According to r²SCAN, a neutral nitrogen vacancy in NiThN<sub>2</sub> (space group P-42<sub>1</sub>m, tetragonal) has a vacancy-induced change in total magnetic moment of 0.00 μB.
According to GGA-PBEsol, BaLaCuO<sub>4</sub> (space group I4mm, tetragonal) has a volume of 13.7 Å^3/atom.
At the HSE level, titanium oxysulfate (space group C2/c, monoclinic) shows a calculated minimum direct band gap of 4.32 eV.
At the PBEsol level, Si: the Si(001) surface with 3 N and 2 H added, structure 9e93d3 shows a relative energy (starting structure = 0) of -2.60 eV.